DFT-r2SCAN gives a freestanding [100]-oriented nanowire, 0.47 nm in diameter, of Al3Ru2 in I4/mmm, no. 139 (4 atoms per unit cell, composition Al2Ru2) (remark: magnetic here, unlike the bulk, perhaps spuriously) an average change in bond distances from the unrelaxed bulk cut to the optimized geometry of -3.6 % and a max. NW cross-sectional width (nucleus to nucleus) of 2.9 Å.

DFT-r2SCAN predicts that a freestanding [0001]-oriented nanowire, 1.09 nm in diameter, of Al3Cu2 in P-3m1, no. 164 (32 atoms per unit cell, composition Al19Cu13) has an average change in bond distances from the unrelaxed bulk cut to the optimized geometry of -0.8 % and a max. NW cross-sectional width (nucleus to nucleus) of 9.3 Å.

DFT-r2SCAN predicts that a free-standing 1.36 nm diameter [110] nanowire of Al3Zr in I4/mmm (D023 structure, 48 atoms per repeat, as Al36Zr12) (remark: magnetic here, unlike the bulk, perhaps spuriously) has an average change in bond distances from the unrelaxed bulk cut to the optimized geometry of -1.0 % and a max. NW cross-sectional width (nucleus to nucleus) of 12.9 Å.

DFT-r2SCAN gives a freestanding [001]-oriented nanowire, 0.75 nm in diameter, of Al3Ti in I4/mmm, no. 139 (D0_22, 24-atom repeat unit (Al18Ti6)) (remark: partly reconstructed from the ideal cut; magnetic here, unlike the bulk, perhaps spuriously) an average change in bond distances from the unrelaxed bulk cut to the optimized geometry of 6.7 % and a max. NW cross-sectional width (nucleus to nucleus) of 7.2 Å.